Calculated properties

* Ti2SnB2 (space group P-6m2): DFT (r2SCAN) modulus of rigidity (G) 134 GPa, modulus of elasticity 317 GPa
* Sr5Ga6O14 (space group P21/c), (101) surface: the study of adsorption in HSE06 (starting from r2SCAN's structures) DFT-HSE06 adsorption energy of atomic fluorine 1.17 eV
* wurtzite ZnTe (space group P63mc): r2SCAN+rVV10 flatness of the equilibrium crystal shape 1, Wulff-shape surface energy Σγ_hkl A_hkl/ΣA_hkl 0.47 J m-2 [observed: ZnTe (F-43m): surface energy = 0.56 J/m² ((110) face, fracture energy, fracture experiments)]
* orthorhombic TaFeP(013) surface (space group Pnma), no spin: r2SCAN+rVV10 surface energy σ 2.93 J m-2
* Ag3TaTe4 (space group P-43m): r2SCAN+rVV10 V/N 32.1 A^3/atom
* monoclinic Co2AsP3 (space group P21): the study of doping limits (r2SCAN, against HSE06's band edges) p-type doping limit above the VBM -0.30 eV, n-type doping limit below the CBM -0.76 eV
* monoclinic Ta4WCN4 (space group C2): DFT (r2SCAN) formation enthalpy -1.07 eV per atom
* triclinic CdIn32Sn8S31 (space group P1): DFT (r2SCAN) magnetic moment per atom 0.00 μ_B/atom
* SrAg15ZnGa8Al7Se32 (space group P-4): HSEsol V/N 24.4 A^3/atom
* tetragonal Hg2Cd3TeS4 (space group I-4m2): r2SCAN+rVV10 V/N 26.9 A^3/atom
* RuTeSe (space group P213): an optimally tuned hybrid with spin-orbit coupling calculated band gap 0.67 eV
* tetragonal Er2NiRhSb2 (space group P-4m2), neutral vacant Rh site (Va_Rh), Rh-rich: r2SCAN+rVV10 defect formation enthalpy ΔHf 0.60 eV
* cubic BaPbAlSbO6 (space group F-43m): DFT (r2SCAN) formation enthalpy -2.27 eV per atom
* ZnBeSi2N4 (space group Pmn21): hybrid DFT (HSE06) formation enthalpy -1.04 eV per atom
* monoclinic Tl5Nb4Se8 (space group Pm): r2SCAN+rVV10 formation enthalpy -0.79 eV per atom
* orthorhombic CdZrO3 (space group Pnma): DFT (r2SCAN) V/N 12.6 A^3/atom
* orthorhombic HfNi (space group Pmma): r2SCAN, from the Fermi surface average plasma frequency 4.30 eV
* tetragonal LiSc4Zn3 (space group I4/mmm): DFT (r2SCAN) ρ 4.21 g/cm3, energy relative to competing phases 40 meV/atom, cohesive energy Ec 3.04 eV per atom, DOS at EF 0.87 per eV per atom
* Mg2TlSn2As5 (space group P-4), (101) surface: r2SCAN+rVV10 surface energy σ 0.75 J m-2
* rhombohedral LiB26N26 (space group R-3): r2SCAN+D4 (remark: the magnetic order is undecided) largest local moment 0.02 Bohr magnetons, magnetization 0.02 T, abs((N_↑ − N_↓)/(N_↑ + N_↓)) at EF 32 %
* monoclinic EuB2O4 (space group P21/c): DFT (r2SCAN) ρ 5.60 g/cm3, energy relative to competing phases -1 meV/atom, cohesive energy Ec 6.58 eV per atom [observed: EuB2O4 (Pbcn): density = 4.61 g/cm³]
* rhombohedral AgIrS2 (space group R3m): DFT (r2SCAN) V/N 18.5 A^3/atom
* monoclinic Ti7N9 (space group C2/m): DFT (r2SCAN) V/N 10.4 A^3/atom
* rhombohedral LuNpS2 (space group R-3m): DFT (r2SCAN) formation enthalpy -2.08 eV per atom